Calculated properties

compound, symmetry, functional, DOS within ~0.4 eV of E_F [states/eV per atom]
Sn8InCu4Au3, No. 156, GGA-PBEsol, 0.403